Simulation summary

HSE06 run on La2Ti13Se12 (space group P1, #1), close pair (remark: doubtful: the cells may differ in a second way, such as a distortion that only some of them made, so their differences needn't come from the stated change) finished: electronic DOS in a window of about ±0.4 eV centered on the Fermi energy = 0.548 states/eV per atom
TM run on NbNi2Si2 (space group I4/mmm, #139), cobalt replacing nickel (CoNi), 1 in 10 finished: electronic DOS in a window of about ±0.4 eV centered on the Fermi energy = 0.538 states/eV per atom, spin polarization near E_F = -6.39 %, total spin magnetic moment of the cell = 1.776 μ_B, maximum spin magnetic moment on a single atom = 0.786 μ_B